Simulation summary

With HSE06 ΔSCF on r2SCAN+rVV10 geometries, we obtain for a surface Hf atom (bonded to 6 O, and to O of the adsorbate; 3.0 Å below the adsorbate-free surface's top heavy atom) beside the adsorbed product of the step O-Hf(C5H5)(NMe2)2* + H2O → O-Hf(C5H5)(NMe2)(OH)* + HNMe2 (earlier: HfCp(NMe2)3 binds at O-H and loses NMe2 as HNMe2) on amorphous HfO2 with 6.7 OH per nm² (coverage 0.84 per nm²) (remark: its lab check passed, but had no case like this; one small patch, and a learned potential made the glass; the product may have lower forms; less sure for a transition metal in a compound) a core-level Hf 4f7/2 binding-energy shift (relative to the substrate's own line) of 0.54 eV.